When a free-standing 0.73 nm thick (111) film of Mo in Im-3m (8 atomic layers, with 5.8 Cl atoms/nm² adsorbed in an ordered layer on the top face, 300 K, current along [1-21]) is calculated with RPBE on rescaled r2SCAN geometries (remark: not checked against measurements), the ballistic conductance per width (Fermi level shifted by -0.2 eV) is 5.76 G₀/nm, the ballistic conductance per width (Fermi level shifted by -0.1 eV) is 5.91 G₀/nm, the ballistic conductance per width (Fermi level shifted by +0.1 eV) is 4.99 G₀/nm and the ballistic conductance per width (Fermi level shifted by +0.2 eV) is 2.93 G₀/nm.

When an O atom (bonded to 1 Ga and 2 Zn; 2.51 Å from the defect) at interstitial H (charge -1; as H on metal; nearest metals Zn at 1.6 Å, Zn at 1.8 Å, Zn at 2.6 Å, Ga at 2.9 Å and Zn at 3.2 Å) in amorphous Ga-Zn oxide (Ga:Zn = 1:5) is calculated with DFT-r2SCAN (remark: not checked against measurements; a learned potential made the glass; usually not the lowest form at this charge; without the cell's charged background, about 0.2 eV higher per unit of positive charge; with the core hole its sign may differ), the initial-state O 1s binding-energy shift (relative to its element's mean in the defect-free film) is -0.69 eV and the initial-state O 1s binding-energy shift (relative to the same atom without the defect) is -0.34 eV.

When interstitial O in monoclinic ZrO2 in P21/c (charge -1, spin 1/2, about C1 symmetry, nucleus: O with 2 O at 2.04 to 2.32 Å and 3 Zr at 2.11 to 2.36 Å, part of the defect and with the most spin) is calculated with DFT-HSE06 (remark: this charge is never the stable one), the isotropic ¹⁷O hyperfine coupling a is -56.9 MHz, the axial ¹⁷O hyperfine coupling b (A∥ = a + 2b) is -96.9 MHz, the quadrupole coupling eQVzz/h of ¹⁷O is -8.64 MHz, the field-gradient asymmetry η is 0.25, the net spin on the atom (in its Voronoi cell) is 0.600 electrons and the net s spin on the atom (in its PAW sphere) is 0.011 electrons.

We ran rev-vdW-DF2 on CH<sub>4</sub> on the CH<sub>3</sub>-modified CuAl<sub>2</sub>(001) slab (θ phase, aluminum termination, initial CH<sub>3</sub> surface density 4.1 per nm²) (surface cell area 1.46 nm²) (remark: the surface itself rearranges) and found that its C-H bond length within the adsorbate is 1.10 Å.

When the gas-phase reaction Mo(NtBu)2(StBu)2 → Mo(NtBu)2(SH)(StBu) + Me2C=CH2 is calculated with PBE0-D3(BJ)//ωB97M-V (remark: not checked against measurements), the activation enthalpy at 298 K (one step) is 195.1 kJ/mol.

When the reaction CH3CH(CH3)NCCH2* → CH3C(CH3)NCCH2* + H* on Si-terminated NiSi2(111) is calculated with harmonic transition-state theory on rev-vdW-DF2 (remark: this method missed its lab check on barriers), the log10 of the forward rate constant in s⁻¹ (200 °C) is 4.9, the log10 of the forward rate constant in s⁻¹ (300 °C) is 6.3, the log10 of the forward rate constant in s⁻¹ (400 °C) is 7.2, the log10 of the backward rate constant in s⁻¹ (300 °C, per site at unit coverages) is 8.7 and the log10 of the reaction probability per collision from the gas (300 °C) is 0.0.

When a free-standing 0.44 nm diameter [100] nanowire of TaAs in I41md (3 atoms per repeat, as TaAs2) is calculated with PBEsol on rescaled r2SCAN geometries (remark: the relaxation wasn't fully converged), the largest atomic magnetic moment is 0.66 μB, the lowest atomic magnetic moment (negative if opposed to the largest) is -0.04 μB and the net sum of the atomic magnetic moments (per 3-atom cell) is 0.58 μB.

When C15 Cu<sub>2</sub>Mg (single-crystalline, specularity parameter p = 0, average over crystal orientations) is calculated with RPBE + a Boltzmann size-effect model (remark: not checked against measurements; its bulk resistivity comes from a calculation that missed its lab check), the square-wire resistivity at 295 K (5 nm wide) is 21.5 μΩ cm, the square-wire resistivity at 295 K (10 nm wide) is 13.1 μΩ cm, the square-wire resistivity at 295 K (20 nm wide) is 8.74 μΩ cm and the square-wire resistivity at 295 K (50 nm wide) is 6.13 μΩ cm.

We ran rev-vdW-DF2 on Rh(acac)2(ads) on Rh(111) at a precoverage of 15.9 Si nm⁻² (1.57 nm² cell, acac: acetylacetonate) and found that its net Bader charge on the adsorbate is -4.50 e, its work function change on adsorption is -1.20 eV and its highest harmonic wavenumber of the adsorbate is 3058 cm-1.

We ran HSE06 on r2SCAN geometries on a Ga atom (bonded to 4 O; 3.55 Å from the defect) (the higher in coupling of 2 such) at interstitial H (charge +1; as a hydroxyl; nearest metals Zn at 2.4 Å, In at 2.7 Å, Zn at 2.9 Å, Ga at 3.0 Å and Zn at 3.0 Å) in amorphous InGaZnO4 (cooled at 3 K/ps) (remark: such values missed their lab check; a learned potential made the glass; includes a lasting rearrangement of the glass) and found that its quadrupole coupling C_Q of ⁷¹Ga is 23.6 MHz.

When the gas-phase dissociative electron attachment e⁻ + InF2(NH2) → InF2⁻ + NH2 is calculated with ωB97M-V//ωB97X-D3(BJ) (remark: not checked against measurements), the thermochemical threshold energy at 0 K is -0.26 eV.

We ran r2SCAN+rVV10 on the reaction Si-O + HF → Si-F + H-O of one molecule with one Si-O bond in porous OSG (SiCOH) network of composition Si<sub>27</sub>C<sub>18</sub>O<sub>45</sub>H<sub>54</sub> with three Si atoms for every two methyl groups (at the product geometry following scission of a representative 1.63 Å bond in a 133° Si–O–Si linkage, attacked Si originally attached to 3 O and 1 C, leaving-group O to 2 Si) (remark: the glass is a bond-switching model) and found that its distance from the attacked Si to the leaving O is 2.97 Å, its distance from the attacked Si to the molecule's F is 1.60 Å, its distance from the molecule's F to the transferred H is 3.30 Å and its distance from the leaving O to the transferred H is 0.97 Å.

When the reaction N-H* + Hf(MeCp)2Me2 → N-Hf(MeCp)2Me* + CH4 (Hf(MeCp)2Me2 = dimethylbis(methylcyclopentadienyl)hafnium) at a full inhibitor layer of acetic acid (bound by AcOH + NH2* → C2H3O2* + NH3; 4.3 per nm²) on a-Si<sub>3</sub>N<sub>4</sub> surface bearing 4.3 NH<sub>2</sub> groups and 4.3 NH groups per nm² (1.16 nm² supercell) is calculated with optB88-vdW//r2SCAN+rVV10 (remark: not checked against measurements; a spectator ligand has slipped on or left its metal; its edge-sharing tetrahedra may be unusually reactive; one patch of a glass that a learned potential made; the slab has a lower form), the reaction energy (from the separated reactants to the adsorbed products) is 0.03 eV and the reaction energy (from the separated reactants to the separated products) is -0.19 eV.

We ran optB88-vdW//rev-vdW-DF2 on the elementary step Mo(HI)(NH)I<sub>3</sub>* → Mo(NH)I<sub>3</sub>* + HI* on the Mo/N termination of β-Mo<sub>2</sub>N(001) (remark: the same calculation in rev-vdW-DF2 missed its lab check; the program warned about an electronic state; only an estimate, as no saddle converged) and found that its activation barrier from the adsorbed reactant is 0.20 eV.

When the reaction O-H* + HfCp2Me2 → O-Hf(C5H5)2Me* + CH4 (HfCp2Me2 = bis(cyclopentadienyl)dimethylhafnium) at a full inhibitor layer of aniline (bound by aniline + OH* → C6H6N* + H2O; 4.2 per nm²), less one molecule per cell, on amorphous HfO2 with 6.7 OH per nm² (1.19 nm² cell, gas at 10 Pa) is calculated with transition-state theory on ωB97M-V//r2SCAN+rVV10 (remark: not checked against measurements; one patch of a glass that a learned potential made; with estimated vibrations), the log10 of the rate constant of the reaction from the adsorbed state in s⁻¹ (250 °C) is -9.0.

We ran harmonic transition-state theory on rev-vdW-DF2 on the reaction Co(tmeda)Cl* → CoCl* + tmeda* on Si-terminated CoSi2(111) (tmeda: tetramethylethylenediamine) (remark: this method missed its lab check on barriers; only an estimate, as no saddle converged) and found that its log10 of the forward rate constant in s⁻¹ (200 °C) is 10.4, its log10 of the forward rate constant in s⁻¹ (300 °C) is 10.8, its log10 of the forward rate constant in s⁻¹ (400 °C) is 11.1 and its log10 of the backward rate constant in s⁻¹ (300 °C, per site at unit coverages) is 8.7.